DFT results

formula & case & functional & remark & change in zero-point energy on sublimation [kJ/mol] \\
\hline
solid Cr(tBu-amd)2(C4H6N3) (C4H6N3 has SMILES Cc1n[n-]c(C)n1) & molecular crystal, space group C2/c, 2 formula units per primitive cell & rev-vdW-DF2 & this method missed its lab check on differences between like compounds & -4.4 \\
sublimation 1/2 Ga2(C11H23NO3)2(Me)2(s) → GaC12H26NO3(g) (C11H23NO3 has SMILES COCCN(CC(C)(C)[O-])CC(C)(C)[O-]) & P$\bar{1}$ molecular crystal, 1 f.u. per primitive unit cell, hypothetical packing using the Al analogue as template & rev-vdW-DF2 & this method missed its lab check on differences between like compounds & -5.4 \\